{"compound": "NiBaC2", "space_group": "P4/nmm", "method": "r²SCAN", "formation enthalpy [eV per atom]": -0.13}
{"compound": "WBeCa2O6", "space_group": "I4/m", "method": "HSE", "formation enthalpy [eV per atom]": -2.61}
{"compound": "BaFe2O4 (barium monoferrite)", "space_group": "C2", "method": "r2SCAN+rVV10", "formation enthalpy [eV per atom]": -2.18}
{"compound": "KMnCl3 (potassium manganese trichloride)", "space_group": "Pnma", "experimental value": "KMnCl3 (phase not stated): formation enthalpy = -223.4 kcal/mol (298 K, solution calorimetry)", "method": "r2SCAN+U", "formation enthalpy [eV per atom]": -1.91}
{"compound": "TaRhSn", "space_group": "F-43m", "method": "r²SCAN", "formation enthalpy [eV per atom]": -0.52}
{"compound": "TiAs", "space_group": "Fm-3m", "experimental value": "TiAs (P63/mmc): formation enthalpy = -0.776 eV/atom (298 K)", "method": "GGA-PBE", "formation enthalpy [eV per atom]": -0.83}
{"compound": "RbNbF6 (rubidium hexafluoroniobate(V))", "space_group": "Cmcm", "method": "GGA-PBE", "formation enthalpy [eV per atom]": -3.17}
{"compound": "Mo2LiBO8", "space_group": "Pc", "method": "r²SCAN", "formation enthalpy [eV per atom]": -2.21}